Crystal & Symmetry & System & Method & Remark & Net spin on the atom (in its Voronoi cell) [electrons] \\
\hline
diamond cubic Si & Fd-3m & Y on Si's site, charge 0, spin 1/2, about C1 symmetry, nucleus: Si with 3 Si at 2.32 to 2.35 Å and 1 Y at 2.80 Å, part of the defect and with the most spin & PBEsol on HSE06 geometries & sensitive to the k-mesh & 0.160 \\
4H-SiC & - & Si-site W (W_Si), 4H polytype, charge -1, spin 3/2, on the hexagonal site of Si, about C3v symmetry, nucleus: Si with 4 C at 1.85 to 1.90 Å, 3.05 Å from the atom with the most spin, mean of 3 alike & DD-PBE0 on HSE06 geometries & - & 0.079 \\